First-principles data

With DFT-r2SCAN, we obtain for the (210) surface of ZrIrSi [Pnma] a work function Φ of 4.37 eV.
With DFT-r2SCAN, we obtain for the (01-18) surface plane of LiZr2O2 [R-3m] a work function Φ of 3.02 eV.
With DFT-r2SCAN, we obtain for the (111) surface of antiperovskite Sc3InN [Pm-3m] a work function Φ of 4.23 eV.
Calculations on the (21-30) surface plane of Ni3Sn-type La3Al with DFT-r2SCAN yield a work function Φ of 2.65 eV.
Calculations on the (0001) surface plane of V3Re4N5 [P-6m2] with DFT-PBEsol yield a work function Φ of 5.89 eV.
With DFT-r2SCAN, we obtain for the (100) surface plane of MgHf3N4 [I4/mmm] a work function Φ of 1.91 eV.
With DFT-r2SCAN, we obtain for the (001) surface plane of Pa5N7Te3 [P4/nmm] a work function Φ of 6.02 eV.
Calculations on the (20-21) surface plane of Zr3Os3SiP2 [P-62m] with DFT-PBEsol yield a work function Φ of 4.19 eV.
Calculations on the (331) surface plane of Fe3Pd [Fm-3m] with DFT-r2SCAN yield a work function Φ of 4.32 eV.
With DFT-r2SCAN, we obtain for the (10-12) surface plane of HfTaN2 [P63/mmc] a work function Φ of 3.53 eV.
Calculations on the (10-10) surface plane of Rh3SbTe2 [P63/mmc] with r²SCAN+rVV10 yield a work function Φ of 4.76 eV.
Calculations on the (107) surface plane of VW4 [I4/mmm] with DFT-r2SCAN yield a work function Φ of 4.50 eV.